[PBEsol] Zr4TiSiSb2 (space group I4/mcm): formation energy from the elements = -0.86 eV/atom
[r²SCAN] Au2Ga2Sb (space group #194): formation energy from the elements = -0.13 eV/atom